DFT results

Task: estimate the HSE06 result for the beryllium iodide BeI2 in #122.
Answer: calculated energy band gap 4.67 eV

Task: estimate the r²SCAN result for Hf4ReOs3 in I4/mmm.
Answer: net magnetic moment μ 0.00 Bohr magnetons per atom

Q: What does r²SCAN+D4 give for SeBr4 in #217?
A: The net magnetic moment μ is 0.00 Bohr magnetons per atom.

Task: estimate the r²SCAN result for intermetallic Na3Pd3Hg2 in #122.
Answer: net magnetic moment μ 0.00 Bohr magnetons per atom

Task: estimate the HSE06 result for the lanthanum nickel cobalt oxide La2NiCoO6 in #14.
Answer: net magnetic moment μ 0.30 Bohr magnetons per atom

Task: estimate the HSE06 result for TlCuO in I-4.
Answer: calculated lowest direct bandgap 1.73 eV

Q: What does r²SCAN give for rh-In2O3?
A: The mass density is 7.23 g/cm³ and the cohesive energy is 4.49 eV per atom.
Experiment gives it a density of 7.311 g/cm³ (hexagonal). Experiment gives In2O3 (Ia-3) a cohesive energy of 4.46 eV per atom (heats of formation).

Task: estimate the r²SCAN result for Eu2H2ICl in #129.
Answer: volume 22.2 Å³ per atom